- fluorite-type nickel disilicide, uniaxial [110] strain of -2.25%, laterally clamped: DFT-r2SCAN DOS near E_F (about ±0.2 eV) 0.275 states/eV per atom, mean Fermi speed 6.516 10⁵ m/s
- zinc blende gallium mononitride [F-43m]: GW (G0W0@PBE) theoretical E_g^dir 2.738 eV [measured: band gap 3.3 eV (zincblende, 0 K, direct)]
- B2 GaRu: WC DOS near E_F (about ±0.2 eV) 0.871 states/eV per atom, mean Fermi speed 4.919 10⁵ m/s
- ZrNbTa2Si4 [Pmmm], at 9 GPa: WC DOS near E_F (about ±0.2 eV) 0.454 states/eV per atom
- ThCr2Si2-type Rh2BaAs2, uniaxial [100] strain of -1%: DFT-r2SCAN theoretical band gap 0.00 eV
- orthorhombic Co5Rh2Ru2Ta3 [Pmm2], -3% (001) biaxial strain: DFT-PBE DOS near E_F (about ±0.4 eV) 0.974 states/eV per atom, half-trace of the in-plane stress tensor (compression negative) -12.07 GPa
- monoclinic silver indium tungsten oxide [P2]: PET-OMAD-S+D3(BJ) (machine-learned potential) (remark: without LO-TO splitting) highest-frequency Γ mode without LO–TO splitting 866 cm⁻¹
- Al4TeSe2S, freestanding sheet, +4% in-plane uniaxial strain perpendicular to the shortest lattice vector: PBE+D3(BJ) electron effective mass 0.55 m₀
- NbTi3C4 [Pmmm], +2.4% biaxial strain in the (001) plane, other dimensions held: PET-OMAD-S (machine-learned potential) E(ε) − E(0) 20.20 meV atom⁻¹, half-trace of the in-plane stress tensor (compression negative) 12.60 GPa
- rhombohedral TaLaBa2O6 [R-3], +1% (0001) biaxial strain: DFT-PBE electron effective mass 0.79 m₀
- cubic CuLa [Pm-3m], in the LaAg lattice: PET-OMAD-S (machine-learned potential) aggregate compressional wave velocity V_P 2.821 km/s, polycrystalline shear wave velocity 1.344 km/s, Debye temperature derived from elastic moduli 150.6 K
- Pb2ZrTiO6 [P4/mmm], at 9 GPa: DFT-PBE directionally averaged hole effective mass (harmonic mean) 0.433 m₀